CGa₄F₆O in No. 160, P = 1 GPa by HSE06+D3 -> theoretical minimum direct band gap 4.226 eV